Simulation summary

1. a-InGaZnO4 model prepared by cooling at 270 K/ps, O atom (neighbours Zn at 1.88 Å (which has 4 O), Zn at 1.92 Å (4 O), Zn at 1.98 Å (4 O), Zn at 2.14 Å (5 O); 3.51 Å from the defect) at an O vacancy (charge 0; the missing O was bonded to 1 In, 1 Ga and 2 Zn; nearest metals Zn at 1.7 Å, Zn at 1.7 Å, Ga at 1.7 Å, In at 2.4 Å and In at 3.4 Å): HSE06 on r²SCAN geometries (remark: such values missed their lab check; a learned potential made the glass; includes a lasting rearrangement of the glass; the sign means little, as η is near 1) ¹⁷O quadrupole coupling constant (C_Q) 3.50 MHz, EFG tensor asymmetry 0.90